DFT results

When rhombohedral Tl2Pd3SeS in R3m, rhombohedral is calculated with PBEsol+DMFT, the largest screened d-shell local moment in the paramagnetic phase is 0.041 Bohr magnetons, the largest instantaneous d-shell moment m_inst is 0.786 Bohr magnetons and the quasiparticle mass renormalisation is 1.044.